{"compound": "zirconium copper germanide Zr₂CuGe₂", "space_group": "C2/m, #12", "method": "DFT-r2SCAN", "formation enthalpy [eV per atom]": -0.7}
{"compound": "Mg-Ag-Ga compound Mg₅Ag₂Ga₂", "space_group": "C2/m, #12", "method": "DFT-r2SCAN", "formation enthalpy [eV per atom]": -0.1}
{"compound": "Pr₂GaSbO₇", "space_group": "Imma, #74", "method": "DFT-r2SCAN", "formation enthalpy [eV per atom]": -2.7}
{"compound": "sodium silver plutonium bromide NaAgPuBr₆", "space_group": "P-31c, #163", "method": "r²SCAN+U", "formation enthalpy [eV per atom]": -1.4}